Simulation summary

| crystal | system | functional | result |
|---|---|---|---|
| indium orthovanadate-III | gap: HSE06, wavelength: 589, thickness: 500 | r2SCAN+rVV10 with independent particles and HSE06's gap | polarization anisotropy of the absorption onset 0.13 eV; absorption coefficient at 589 nm 0.00 per μm; theoretical maximum solar cell efficiency for a film 500 nm thick 0.0 %; high-frequency dielectric constant ε$_{∞}$ in the independent-particle approximation 4.04; Abbe value 27.2 |
| WC-type chromium monocarbide | - | r2SCAN | density 6.49 g/cc; cohesive energy 5.47 eV per atom; DOS at E$_{F}$ 0.30 per eV per atom |